crystal, method, interfacial energy [J m-2]
"Cr3Si on Si(001), with segregated Sn", r²SCAN, 1.83